DFT results

Crystal; System; Method; Remark; ⁷¹Ga quadrupolar coupling constant C_Q [MHz]; Quadrupolar asymmetry
amorphous InGaZnO4 of low density (5.24 g/cm³); "Ga atom (bonded to 4 O; 3.69 Å from the defect) at an O vacancy (charge 0; the missing O was bonded to 2 Ga and 1 Zn; nearest metals Ga at 1.5 Å, Ga at 1.6 Å, Zn at 1.9 Å, Zn at 3.1 Å and Ga at 3.7 Å)"; DFT-r2SCAN; "such values missed their lab check; a learned potential made the glass"; -12.5; 0.51